When BaPtTe (P213) is calculated with r2SCAN, the mass density is 8.35 g/cm³, the energy above the convex hull of competing phases is 264 meV/atom and the cohesive energy (E_coh) is 4.48 eV/atom.
We ran r2SCAN on CuGaI4 (I-4) and found that its mass density is 4.69 g/cm³, its energy above the convex hull of competing phases is -32 meV/atom and its cohesive energy (E_coh) is 2.44 eV/atom.
When SnVF6 (R-3) is calculated with r²SCAN+U, the mass density is 4.28 g/cm³.
When RuSi4P4 (Cc) is calculated with r2SCAN, the mass density is 3.67 g/cm³, the energy above the convex hull of competing phases is 99 meV/atom and the cohesive energy (E_coh) is 4.59 eV/atom.
When FeScO2(OH)2 (Fdd2) is calculated with r²SCAN+U, the mass density is 3.93 g/cm³ and the energy above the convex hull of competing phases is 39 meV/atom.
When Mg2Cu (Cmce) (non-spin-polarized) is calculated with r2SCAN, the mass density is 3.21 g/cm³, the cohesive energy (E_coh) is 2.39 eV/atom and the total DOS at the Fermi energy is 0.381 per eV per atom.
Experimentally, AsH3 (phase not stated) has a density of 1.96 g/cm³ (103 K). When AsH3 (P213) is calculated with r²SCAN+D4, the mass density is 2.13 g/cm³ and the energy above the convex hull of competing phases is 88 meV/atom.
When TlLuO2 (R-3m) is calculated with r²SCAN+rVV10, the mass density is 10.76 g/cm³, the energy above the convex hull of competing phases is 91 meV/atom and the cohesive energy (E_coh) is 5.77 eV/atom.